First-principles data

## TaV₃Se₁₀ [#6]
rev-vdW-DF2 results
heat of formation: -0.33 eV atom⁻¹

## TiIr₂Al₈ [#71]
BEEF-vdW results
heat of formation: -0.59 eV atom⁻¹

## CaMnNiP₂ [#119]
MACE-MPA-0 (machine-learned potential) results
heat of formation: -0.83 eV atom⁻¹

## La₂VAsO₈ [#119]
r2SCAN meta-GGA results
heat of formation: -2.99 eV atom⁻¹